We ran r²SCAN on ordered Si0.5Sn0.5(100) [Pmna, no. 53] (hydrogen-terminated film, 4.2 Å thick) and found that its centre-to-centre vertical distance between the film's highest and lowest atoms other than hydrogen is 2.245 Å and its minimum interatomic distance excluding H atoms is 2.352 Å.